Simulation summary

Crystal, Space group, Method, μ_0M_s [T], Spin polarisation at the Fermi level [%]
K3Mn2O8, C2/m, r2SCAN+U, 0.058, 100